Relaxed structures from a DFT study of these cases:
- trimethylgallium adsorbed on a full inhibitor layer of aniline (bound by aniline + OH* → C6H6N* + H2O; 4.2 per nm²) on amorphous HfO2 with 6.7 OH per nm²
- the reaction O-H* + GaMe3 → O-GaMe2* + CH4 (GaMe3 = trimethylgallium) at a full inhibitor layer of aniline (bound by aniline + OH* → C6H6N* + H2O; 4.2 per nm²) on amorphous HfO2 with 6.7 OH per nm²
- the reaction [C6H6N]* + GaMe3 → Me* + [C6H6N]GaMe2 (GaMe3 = trimethylgallium) at a full inhibitor layer of aniline (bound by aniline + OH* → C6H6N* + H2O; 4.2 per nm²) on amorphous HfO2 with 6.7 OH per nm²
- trimethylgallium adsorbed on a full inhibitor layer of aniline (bound by aniline + OH* → C6H6N* + H2O; 4.2 per nm²), less one molecule per cell, on amorphous HfO2 with 6.7 OH per nm²
- the reaction O-H* + GaMe3 → O-GaMe2* + CH4 (GaMe3 = trimethylgallium) at a full inhibitor layer of aniline (bound by aniline + OH* → C6H6N* + H2O; 4.2 per nm²), less one molecule per cell, on amorphous HfO2 with 6.7 OH per nm²
- the reaction [C6H6N]* + GaMe3 → Me* + [C6H6N]GaMe2 (GaMe3 = trimethylgallium) at a full inhibitor layer of aniline (bound by aniline + OH* → C6H6N* + H2O; 4.2 per nm²), less one molecule per cell, on amorphous HfO2 with 6.7 OH per nm²

They can include metastable forms and reference structures, such as a clean host or a free molecule. Learned potentials proposed many of the starting structures, and made any amorphous part.

A slab (C33GaH48Hf28N5O58), relaxed in r2SCAN+rVV10 with the first 49 atoms held:
173
Lattice="11.0452 0 0 -0.3012 10.8186 0 0 0 32.5" pbc="T T F"
H 3.936 6.808 6
O 4.147 7.473 6.655
H 0.503 1.544 7.021
H 2.618 3.776 7.005
O 1.034 0.885 7.479
O 1.971 3.436 7.627
H 6.892 8.544 7.691
O 1.544 9.102 7.869
O 9.528 8.735 8.066
Hf 3.057 7.979 8.209
H 4.377 10.627 8.22
O 2.018 6.307 8.3
O 4.565 9.685 8.312
O 6.901 8.257 8.61
Hf -0.088 9.996 8.559
O 10.165 4.413 8.75
Hf 2.333 1.742 8.914
O 4.261 1.958 8.916
Hf 1.026 4.792 8.981
H 6.879 6.044 8.958
O 9.872 0.572 9.287
O 6.962 5.309 9.578
O 7.571 2.533 9.751
Hf 8.725 8.243 9.782
O 1.72 0.124 9.932
Hf 5.617 9.168 10.042
O 1.548 3.061 10.13
Hf 8.717 4.309 10.109
O 3.958 7.954 10.117
Hf 5.618 2.347 10.356
O 9.403 6.454 10.389
O 10.53 9.066 10.431
O 5.564 0.263 10.567
Hf 8.797 1.012 10.78
O 7.66 9.826 10.836
O 0.983 5.385 10.872
O 5.046 4.194 10.951
O 6.887 7.56 10.973
O 9.74 2.813 11.216
Hf 6.206 5.764 11.69
O 1.466 8.172 11.661
Hf 0.733 10.249 11.7
Hf -0.152 6.857 11.828
Hf 0.517 3.438 11.92
O 7.726 4.499 11.956
O 4.279 2.079 12.061
O 6.846 1.814 12.203
Hf 3.387 7.977 12.179
O 5.192 9.052 12.168
O 9.971 0.195 12.256
O 1.008 1.501 12.357
O 4.183 6.129 12.354
O 2.788 10.204 12.546
Hf 5.153 0.296 12.643
O 10.274 5.04 12.567
Hf 4.035 3.953 12.801
O 9.392 8.115 12.811
Hf 7.365 8.674 12.774
O 2.065 4.078 13.177
O 6.759 6.865 13.475
O 6.699 10.453 13.514
Hf 7.471 3.15 13.563
O 5.797 4.314 13.609
O 0.424 9.928 13.727
O 0.386 6.87 13.917
Hf 10.769 1.077 13.987
O -0.054 3.155 14.186
O 2.91 8.125 14.214
O 8.842 1.754 14.296
Hf 10.256 5.143 14.544
O 4.453 0.083 14.554
O 3.84 2.836 14.746
Hf 2.23 10.093 14.746
O 8.308 4.695 14.812
Hf 10.128 8.625 14.76
O 7.893 8.72 14.93
O 6.496 1.917 14.985
O 1.553 1.251 15.097
Hf 1.88 3.348 15.124
H 5.745 4.84 15.071
Hf 7.878 0.165 15.177
O 3.24 5.324 15.293
Hf 7.515 6.585 15.386
Hf 1.834 6.839 15.44
O 9.588 10.539 15.383
O 9.52 6.819 15.586
O 0.754 5.019 15.783
Hf 4.813 1.567 15.906
O 0.927 8.669 15.863
O 5.91 5.293 15.961
H 5.329 7.935 16.173
H 3.649 8.091 16.319
O 6.521 0.134 16.739
H 7.549 3.639 16.766
C 4.493 7.564 16.779
N 3.141 10.719 16.814
Hf 4.142 5.207 17.037
H 3.911 10.061 16.953
O 2.601 3.53 17.135
H 0.912 0.629 17.242
N 7.291 7.017 17.467
H 6.274 10.354 17.495
N 5.098 2.995 17.647
C 7.543 3.185 17.746
N 2.243 6.566 17.659
H 6.312 6.845 17.666
H 4.567 8.046 17.763
H 2.108 3.228 17.906
H 2.742 7.425 17.862
H 9.821 7.737 17.875
H 9.664 3.302 17.973
H 0.235 4.779 18.045
C 2.831 0.121 18.06
C 1.5 0.547 18.147
H 4.359 2.726 18.299
C 6.325 2.797 18.32
C 7.728 7.973 18.327
C 8.732 2.995 18.436
C 9.096 8.276 18.473
C 1.334 6.483 18.731
C 0.38 5.469 18.865
H 5.755 8.646 18.919
H 6.079 5.054 19.118
C 6.814 8.687 19.159
H 4.29 10.465 19.201
N 5.179 5.498 19.329
C 3.251 10.783 19.254
C 0.932 0.821 19.382
H 10.937 1.119 19.412
C 9.515 9.178 19.428
H 2.603 4.845 19.519
H 10.576 9.357 19.535
C 6.346 2.198 19.586
C 8.734 2.452 19.718
H 2.156 8.24 19.651
C 1.459 7.416 19.77
H 5.41 1.881 20.031
C 10.703 5.355 20.046
H 9.973 4.563 20.139
C 7.263 9.614 20.11
C 7.533 2.051 20.283
H 9.655 2.351 20.277
C 3.191 4.462 20.339
C 8.613 9.844 20.268
C 4.563 4.698 20.365
C 2.972 0.231 20.487
C 1.654 0.665 20.56
Ga 5.89 6.949 20.596
H 6.534 10.137 20.719
H 8.066 5.611 20.752
H 3.978 8.658 20.844
C 0.748 7.282 20.95
H 8.975 10.541 21.013
C -0.143 6.231 21.106
H 7.517 1.627 21.281
H 1.48 3.637 21.308
C 7.612 6.41 21.338
H 8.292 7.261 21.323
H 3.556 0.109 21.392
C 2.551 3.786 21.368
H 1.199 0.877 21.521
C 5.287 4.2 21.459
H 6.36 4.314 21.489
C 4.461 7.929 21.492
H 0.896 8.006 21.744
H 3.695 7.237 21.845
H 10.345 6.11 22.026
H 7.498 6.073 22.37
H 4.88 8.455 22.353
C 3.274 3.321 22.458
C 4.646 3.525 22.491
H 2.775 2.8 23.268
H 5.234 3.155 23.324

A slab (C25H36Hf28N4O58), relaxed in r2SCAN+rVV10 with the first 49 atoms held:
151
Lattice="11.0452 0 0 -0.3012 10.8186 0 0 0 32.5" pbc="T T F"
H 3.936 6.808 6
O 4.147 7.473 6.655
H 0.503 1.544 7.021
H 2.618 3.776 7.005
O 1.034 0.885 7.479
O 1.971 3.436 7.627
H 6.892 8.544 7.691
O 1.544 9.102 7.869
O 9.528 8.735 8.066
Hf 3.057 7.979 8.209
H 4.377 10.627 8.22
O 2.018 6.307 8.3
O 4.565 9.685 8.312
O 6.901 8.257 8.61
Hf -0.088 9.996 8.559
O 10.165 4.413 8.75
Hf 2.333 1.742 8.914
O 4.261 1.958 8.916
Hf 1.026 4.792 8.981
H 6.879 6.044 8.958
O 9.872 0.572 9.287
O 6.962 5.309 9.578
O 7.571 2.533 9.751
Hf 8.725 8.243 9.782
O 1.72 0.124 9.932
Hf 5.617 9.168 10.042
O 1.548 3.061 10.13
Hf 8.717 4.309 10.109
O 3.958 7.954 10.117
Hf 5.618 2.347 10.356
O 9.403 6.454 10.389
O 10.53 9.066 10.431
O 5.564 0.263 10.567
Hf 8.797 1.012 10.78
O 7.66 9.826 10.836
O 0.983 5.385 10.872
O 5.046 4.194 10.951
O 6.887 7.56 10.973
O 9.74 2.813 11.216
Hf 6.206 5.764 11.69
O 1.466 8.172 11.661
Hf 0.733 10.249 11.7
Hf -0.152 6.857 11.828
Hf 0.517 3.438 11.92
O 7.726 4.499 11.956
O 4.279 2.079 12.061
O 6.846 1.814 12.203
Hf 3.387 7.977 12.179
O 5.192 9.052 12.168
O 9.964 0.188 12.261
O 1.002 1.493 12.348
O 4.176 6.125 12.348
Hf 5.154 0.294 12.646
O 10.277 5.035 12.582
O 2.791 10.185 12.556
Hf 4.045 3.958 12.814
O 9.396 8.111 12.796
Hf 7.374 8.689 12.761
O 2.073 4.028 13.153
O 6.746 6.888 13.476
O 6.699 10.459 13.513
Hf 7.48 3.153 13.567
O 5.808 4.335 13.608
O 0.434 9.919 13.723
O 0.372 6.867 13.903
Hf 10.776 1.07 13.983
O -0.051 3.151 14.192
O 8.85 1.751 14.296
O 3.002 8.106 14.261
O 4.455 0.042 14.566
Hf 10.234 5.144 14.563
O 3.876 2.828 14.814
O 8.288 4.698 14.822
Hf 10.145 8.615 14.753
Hf 2.223 10.076 14.775
O 7.922 8.746 14.892
O 6.497 1.908 14.959
H 5.702 4.963 14.979
O 1.579 1.232 15.078
Hf 1.876 3.345 15.098
Hf 7.899 0.155 15.175
O 3.219 5.256 15.182
Hf 7.479 6.659 15.387
Hf 1.892 6.801 15.362
O 9.615 10.54 15.377
O 9.494 6.822 15.593
O 0.756 5.014 15.795
O 0.942 8.64 15.835
Hf 4.854 1.495 15.914
O 5.818 5.388 15.905
H 7.567 3.503 16.648
O 6.524 0.148 16.725
N 3.109 10.682 16.863
Hf 4.171 4.855 16.987
O 2.585 3.441 17.142
H 3.877 10.049 17.098
H 0.837 0.511 17.221
N 6.927 7.371 17.289
N 2.796 6.72 17.376
H 3.52 7.442 17.414
H 9.462 8.149 17.534
H 6.307 10.402 17.514
N 5.17 2.899 17.689
C 7.592 3.298 17.708
H 6.078 6.966 17.67
H 2.169 2.981 17.883
H 9.686 3.712 17.871
C 2.806 0.308 18.056
C 1.457 0.684 18.09
H 0.669 5.278 18.082
C 7.408 8.337 18.144
C 8.765 8.706 18.148
H 4.478 2.589 18.375
C 6.414 2.957 18.375
C 8.785 3.424 18.408
C 1.981 6.92 18.519
C 0.883 6.089 18.768
C 4.856 5.616 18.991
C 9.243 9.674 19.015
H 10.303 9.89 19.011
H 5.518 8.697 19.12
C 6.562 8.994 19.067
H 4.607 0.168 19.232
C 3.562 0.472 19.23
C 0.916 1.276 19.226
H 10.915 1.56 19.218
H 3.076 8.632 19.212
H 5.878 5.342 19.269
H 4.666 6.63 19.35
C 2.232 7.976 19.398
H 4.196 4.982 19.618
C 6.471 2.725 19.753
C 8.832 3.21 19.781
C 0.054 6.335 19.854
C 7.053 9.965 19.933
C 8.396 10.324 19.907
H 10.23 5.705 20.009
H 5.558 2.481 20.287
H 9.76 3.326 20.328
C 3.008 1.04 20.369
C 1.685 1.472 20.37
C 7.665 2.854 20.446
C 1.406 8.211 20.486
H 9.078 0.263 20.58
H 6.379 10.444 20.635
C 0.306 7.393 20.72
H 1.618 9.048 21.142
H 3.617 1.154 21.26
H 1.256 1.931 21.252
H 7.679 2.686 21.518
H 10.689 7.588 21.554

A slab (C27GaH43Hf28N4O59), relaxed in r2SCAN+rVV10 with the first 49 atoms held:
162
Lattice="11.0452 0 0 -0.3012 10.8186 0 0 0 30" pbc="T T F"
H 3.936 6.808 6
O 4.147 7.473 6.655
H 0.503 1.544 7.021
H 2.618 3.776 7.005
O 1.034 0.885 7.479
O 1.971 3.436 7.627
H 6.892 8.544 7.691
O 1.544 9.102 7.87
O 9.528 8.735 8.066
Hf 3.057 7.979 8.209
H 4.377 10.627 8.22
O 2.018 6.307 8.3
O 4.565 9.685 8.312
O 6.901 8.257 8.61
Hf -0.088 9.996 8.559
O 10.165 4.413 8.75
Hf 2.333 1.742 8.914
O 4.261 1.958 8.916
Hf 1.026 4.792 8.981
H 6.879 6.044 8.958
O 9.872 0.572 9.287
O 6.962 5.309 9.578
O 7.571 2.533 9.751
Hf 8.725 8.243 9.782
O 1.72 0.124 9.932
Hf 5.617 9.168 10.042
O 1.548 3.061 10.13
Hf 8.717 4.309 10.109
O 3.958 7.954 10.117
Hf 5.618 2.347 10.356
O 9.403 6.454 10.389
O 10.53 9.066 10.431
O 5.564 0.263 10.567
Hf 8.797 1.012 10.78
O 7.66 9.826 10.836
O 0.983 5.385 10.872
O 5.046 4.194 10.951
O 6.887 7.56 10.973
O 9.74 2.813 11.216
Hf 6.206 5.764 11.69
O 1.466 8.172 11.661
Hf 0.733 10.249 11.7
Hf -0.152 6.857 11.828
Hf 0.517 3.438 11.92
O 7.726 4.499 11.956
O 4.279 2.079 12.061
O 6.846 1.814 12.203
Hf 3.387 7.977 12.179
O 5.192 9.052 12.168
O 9.964 0.188 12.264
O 1.002 1.493 12.353
O 4.179 6.126 12.354
Hf 5.152 0.296 12.647
O 10.281 5.038 12.589
O 2.79 10.192 12.554
Hf 4.045 3.953 12.818
O 9.395 8.112 12.799
Hf 7.369 8.692 12.761
O 2.071 4.03 13.144
O 6.747 6.887 13.478
O 6.698 10.461 13.515
Hf 7.481 3.153 13.568
O 5.809 4.336 13.616
O 0.437 9.912 13.728
O 0.383 6.873 13.907
Hf 10.776 1.071 13.988
O -0.051 3.155 14.201
O 2.981 8.107 14.244
O 8.85 1.753 14.307
O 4.457 0.039 14.564
Hf 10.241 5.15 14.572
Hf 10.139 8.616 14.745
O 3.87 2.813 14.787
O 8.291 4.7 14.826
Hf 2.226 10.089 14.775
O 7.915 8.745 14.893
O 6.491 1.909 14.954
H 5.723 4.936 14.999
O 1.575 1.227 15.084
Hf 1.875 3.358 15.096
Hf 7.893 0.155 15.18
O 3.185 5.214 15.185
Hf 7.475 6.656 15.386
Hf 1.892 6.828 15.378
O 9.613 10.536 15.37
O 9.488 6.83 15.59
O 0.755 5.032 15.811
Hf 4.845 1.501 15.915
O 5.835 5.375 15.921
O 0.946 8.629 15.865
H 7.616 3.399 16.632
O 6.512 0.167 16.724
N 3.122 10.674 16.853
Hf 4.148 4.907 16.973
H 3.869 9.999 17.033
O 2.606 3.435 17.122
O 3.057 6.754 17.139
H 0.951 0.788 17.28
N 6.936 7.358 17.31
H 9.386 8.405 17.381
H 6.269 10.415 17.509
N 5.192 2.909 17.671
C 7.618 3.276 17.706
H 6.072 6.979 17.685
H 2.232 2.964 17.878
H 9.718 3.642 17.879
H 3.002 7.258 17.96
C 8.675 8.894 18.034
C 2.86 0.229 18.09
C 7.366 8.388 18.115
C 1.567 0.769 18.171
H 9.877 6.261 18.168
H 0.446 5.558 18.343
H 4.49 2.639 18.362
C 6.418 3.001 18.372
C 8.799 3.424 18.417
H 0.176 7.29 18.621
C 10.795 6.29 18.76
H 10.133 10.252 18.776
C 9.107 9.919 18.859
N 4.564 5.419 18.968
C 6.511 8.985 19.068
H 5.421 4.93 19.226
H 5.504 8.595 19.179
H 4.306 10.543 19.237
C 3.613 0.156 19.273
C 1.086 1.276 19.376
H 0.084 1.692 19.407
H 2.178 6.552 19.467
C 6.443 2.883 19.77
C 8.815 3.317 19.805
C 8.255 10.491 19.799
C 6.956 10.008 19.899
C 4.252 6.292 19.999
C 2.981 6.884 20.112
H 5.517 2.672 20.299
H 8.9 0.472 20.442
H 9.744 3.403 20.358
C 3.116 0.641 20.474
C 1.855 1.224 20.535
C 7.627 3.049 20.476
H 6.275 10.426 20.634
Ga 10.382 5.972 20.652
H 8.26 7.426 20.82
H 6.193 6.164 20.918
C 5.209 6.619 20.976
H 1.042 4.079 21.068
C 2.716 7.821 21.104
H 1.732 8.28 21.149
H 3.725 0.562 21.368
H 1.473 1.62 21.467
C 8.945 6.97 21.536
H 7.62 2.958 21.556
C 0.488 4.77 21.707
C 4.927 7.533 21.977
C 3.685 8.16 22.04
H 9.386 7.778 22.129
H 1.228 5.369 22.247
H 8.383 6.337 22.226
H -0.074 4.198 22.45
H 5.696 7.771 22.703
H 3.471 8.884 22.816

A slab (C27GaH43Hf28N4O59), relaxed in r2SCAN+rVV10 with the first 49 atoms held:
162
Lattice="11.0452 0 0 -0.3012 10.8186 0 0 0 30" pbc="T T F"
H 3.936 6.808 6
O 4.147 7.473 6.655
H 0.503 1.544 7.021
H 2.618 3.776 7.005
O 1.034 0.885 7.479
O 1.971 3.436 7.627
H 6.892 8.544 7.691
O 1.544 9.102 7.87
O 9.528 8.735 8.066
Hf 3.057 7.979 8.209
H 4.377 10.627 8.22
O 2.018 6.307 8.3
O 4.565 9.685 8.312
O 6.901 8.257 8.61
Hf -0.088 9.996 8.559
O 10.165 4.413 8.75
Hf 2.333 1.742 8.914
O 4.261 1.958 8.916
Hf 1.026 4.792 8.981
H 6.879 6.044 8.958
O 9.872 0.572 9.287
O 6.962 5.309 9.578
O 7.571 2.533 9.751
Hf 8.725 8.243 9.782
O 1.72 0.124 9.932
Hf 5.617 9.168 10.042
O 1.548 3.061 10.13
Hf 8.717 4.309 10.109
O 3.958 7.954 10.117
Hf 5.618 2.347 10.356
O 9.403 6.454 10.389
O 10.53 9.066 10.431
O 5.564 0.263 10.567
Hf 8.797 1.012 10.78
O 7.66 9.826 10.836
O 0.983 5.385 10.872
O 5.046 4.194 10.951
O 6.887 7.56 10.973
O 9.74 2.813 11.216
Hf 6.206 5.764 11.69
O 1.466 8.172 11.661
Hf 0.733 10.249 11.7
Hf -0.152 6.857 11.828
Hf 0.517 3.438 11.92
O 7.726 4.499 11.956
O 4.279 2.079 12.061
O 6.846 1.814 12.203
Hf 3.387 7.977 12.179
O 5.192 9.052 12.168
O 9.964 0.185 12.264
O 0.997 1.492 12.349
O 4.178 6.124 12.352
O 2.791 10.195 12.548
Hf 5.155 0.295 12.644
O 10.285 5.036 12.595
Hf 4.044 3.957 12.817
O 9.398 8.108 12.802
Hf 7.375 8.689 12.761
O 2.073 4.009 13.146
O 6.749 6.886 13.478
O 6.7 10.457 13.511
Hf 7.486 3.15 13.57
O 5.81 4.329 13.61
O 0.436 9.909 13.728
O 0.386 6.868 13.903
Hf 10.782 1.068 13.987
O -0.05 3.153 14.214
O 2.99 8.117 14.235
O 8.856 1.752 14.294
O 4.461 0.048 14.558
Hf 10.246 5.144 14.58
O 3.877 2.828 14.846
O 8.297 4.698 14.826
Hf 10.142 8.617 14.755
Hf 2.233 10.097 14.772
O 7.925 8.747 14.892
O 6.503 1.907 14.962
H 5.732 4.939 14.959
O 1.586 1.222 15.067
Hf 1.876 3.354 15.109
O 3.19 5.229 15.141
Hf 7.9 0.159 15.171
Hf 7.483 6.659 15.388
Hf 1.897 6.833 15.353
O 9.617 10.538 15.383
O 9.497 6.827 15.599
O 0.761 5.037 15.83
Hf 4.861 1.488 15.932
O 5.836 5.377 15.887
O 0.95 8.623 15.862
O 6.54 0.155 16.73
H 7.586 3.494 16.703
N 3.127 10.662 16.843
Hf 4.156 4.906 16.926
H 3.88 9.999 17.044
O 2.595 3.436 17.128
O 3.078 6.764 17.1
H 0.852 0.483 17.228
N 6.914 7.355 17.299
H 6.321 10.404 17.518
H 5.993 7.066 17.611
H 9.472 8.012 17.624
N 5.152 2.916 17.665
C 7.574 3.299 17.766
H 1.971 3.509 17.863
H 3.116 7.335 17.873
H 9.664 3.694 18.008
C 2.814 0.213 18.063
C 1.466 0.585 18.114
C 7.41 8.308 18.162
C 8.785 8.597 18.224
H 4.42 2.65 18.327
C 6.368 2.967 18.393
C 8.741 3.415 18.508
H 1.521 5.224 18.769
N 4.595 5.468 18.917
C 6.562 9.023 19.037
H 5.502 8.78 19.053
C 9.278 9.54 19.111
H 10.346 9.711 19.146
H 4.613 0.003 19.229
C 3.568 0.299 19.244
H 5.409 4.9 19.156
C 0.916 1.081 19.289
H 10.914 1.366 19.297
H -0.101 5.323 19.434
H 2.431 7.082 19.445
H 0.784 3.789 19.508
C 0.885 4.877 19.586
C 6.371 2.747 19.776
C 8.736 3.206 19.884
C 4.432 6.37 19.948
C 7.068 9.969 19.921
C 8.43 10.246 19.96
C 3.277 7.171 20.116
H 5.44 2.496 20.275
C 3.006 0.781 20.42
C 1.678 1.19 20.448
C 7.544 2.866 20.511
H 9.647 3.318 20.459
H 9.123 0.165 20.647
H 6.388 10.489 20.588
H 6.343 5.904 20.815
C 5.451 6.516 20.913
C 3.199 8.111 21.149
H 2.308 8.723 21.228
H 3.613 0.839 21.317
H 1.242 1.579 21.36
H 3.692 3.796 21.356
Ga 1.651 5.36 21.352
H 7.519 2.7 21.582
H 0.094 7.348 21.88
C 5.348 7.427 21.943
C 3.075 4.254 22.13
C 4.224 8.246 22.069
C 0.567 6.56 22.47
H 2.629 3.452 22.726
H 6.162 7.514 22.653
H 3.716 4.841 22.79
H 10.807 5.975 22.927
H 4.15 8.965 22.875
H 1.143 7.018 23.275

A slab (C27GaH43Hf28N4O59), relaxed in r2SCAN+rVV10 with the first 49 atoms held:
162
Lattice="11.0452 0 0 -0.3012 10.8186 0 0 0 30" pbc="T T F"
H 3.936 6.808 6
O 4.147 7.473 6.655
H 0.503 1.544 7.021
H 2.618 3.776 7.005
O 1.034 0.885 7.479
O 1.971 3.436 7.627
H 6.892 8.544 7.691
O 1.544 9.102 7.87
O 9.528 8.735 8.066
Hf 3.057 7.979 8.209
H 4.377 10.627 8.22
O 2.018 6.307 8.3
O 4.565 9.685 8.312
O 6.901 8.257 8.61
Hf -0.088 9.996 8.559
O 10.165 4.413 8.75
Hf 2.333 1.742 8.914
O 4.261 1.958 8.916
Hf 1.026 4.792 8.981
H 6.879 6.044 8.958
O 9.872 0.572 9.287
O 6.962 5.309 9.578
O 7.571 2.533 9.751
Hf 8.725 8.243 9.782
O 1.72 0.124 9.932
Hf 5.617 9.168 10.042
O 1.548 3.061 10.13
Hf 8.717 4.309 10.109
O 3.958 7.954 10.117
Hf 5.618 2.347 10.356
O 9.403 6.454 10.389
O 10.53 9.066 10.431
O 5.564 0.263 10.567
Hf 8.797 1.012 10.78
O 7.66 9.826 10.836
O 0.983 5.385 10.872
O 5.046 4.194 10.951
O 6.887 7.56 10.973
O 9.74 2.813 11.216
Hf 6.206 5.764 11.69
O 1.466 8.172 11.661
Hf 0.733 10.249 11.7
Hf -0.152 6.857 11.828
Hf 0.517 3.438 11.92
O 7.726 4.499 11.956
O 4.279 2.079 12.061
O 6.846 1.814 12.203
Hf 3.387 7.977 12.179
O 5.192 9.052 12.168
O 9.97 0.183 12.254
O 4.171 6.119 12.341
O 1.002 1.488 12.351
O 2.791 10.184 12.544
Hf 5.162 0.298 12.636
O 10.265 5.03 12.567
Hf 4.038 3.975 12.805
O 9.397 8.101 12.798
Hf 7.369 8.688 12.768
O 2.078 3.965 13.159
O 6.732 6.882 13.476
O 6.691 10.458 13.527
Hf 7.467 3.138 13.586
O 5.792 4.306 13.62
O 0.435 9.906 13.719
O 0.397 6.835 13.897
Hf 10.782 1.07 13.978
O -0.044 3.16 14.211
O 3.013 8.131 14.25
O 8.859 1.739 14.257
O 4.436 0.119 14.529
Hf 10.202 5.121 14.538
Hf 2.235 10.105 14.75
O 8.275 4.678 14.836
Hf 10.136 8.611 14.751
O 7.915 8.739 14.886
O 6.547 1.921 15.038
O 3.89 2.85 15.013
H 5.712 4.912 15.021
O 1.606 1.208 15.086
Hf 1.901 3.31 15.143
O 3.155 5.26 15.094
Hf 7.921 0.153 15.179
Hf 1.901 6.855 15.35
O 9.623 10.532 15.348
Hf 7.457 6.636 15.393
O 9.473 6.803 15.551
O 0.935 8.632 15.847
O 0.667 5.078 15.875
O 5.809 5.347 15.937
Hf 4.914 1.423 15.999
H 3.982 9.725 16.747
O 6.581 0.132 16.758
H 10.914 1.881 16.801
N 3.278 10.467 16.798
H 9.506 2.95 16.928
Hf 4.058 4.817 16.934
O 2.32 3.679 17.183
O 2.843 6.6 17.208
N 7.037 7.353 17.327
H 9.576 8.214 17.331
C 10.45 2.664 17.406
H 7.295 3.518 17.613
H 6.354 10.392 17.555
H 1.78 1.328 17.747
Ga 0.543 4.26 17.689
H 6.133 7.069 17.7
N 4.759 2.734 17.781
H 2.794 7.094 18.034
C 8.909 8.78 17.97
C 7.576 8.356 18.11
C 2.726 10.44 18.092
H 3.852 2.501 18.191
H 10.195 2.195 18.359
C 2.106 0.599 18.477
C 7.01 3.19 18.61
H 10.453 10.122 18.562
H 5.896 5.393 18.734
N 4.891 5.563 18.724
H 10.042 5.918 18.69
C 9.419 9.834 18.712
C 5.714 2.716 18.827
H 0.614 6.613 18.769
H 3.837 8.725 18.76
C 0.045 5.695 18.913
C 3.114 9.487 19.041
C 6.803 9.016 19.091
H 5.795 8.668 19.284
H 8.882 3.716 19.5
C 8.629 10.501 19.642
C 7.896 3.303 19.675
H 2.422 5.412 19.668
C 1.622 0.639 19.777
C 7.322 10.066 19.84
H 0.106 5.407 19.962
C 4.485 5.921 19.994
H 0.909 1.408 20.052
C 5.348 2.299 20.11
H 9.325 0.512 20.217
H 4.346 1.916 20.279
C 2.628 9.529 20.341
C 3.137 5.814 20.376
H 6.69 10.553 20.574
H 6.449 6.464 20.692
C 1.73 10.521 20.72
C 7.521 2.916 20.956
H 10.617 3.127 20.981
C 5.399 6.384 20.96
H 2.958 8.782 21.054
C 6.245 2.401 21.163
H 1.21 3.466 21.591
C 2.722 6.165 21.653
H 1.348 10.557 21.733
H 8.211 3.019 21.784
C 0.184 3.238 21.874
H 1.673 6.072 21.913
H 5.937 2.092 22.155
C 4.978 6.722 22.235
H 0.161 2.311 22.444
H 10.831 4.049 22.482
C 3.635 6.623 22.596
H 5.708 7.069 22.957
H 3.311 6.891 23.593
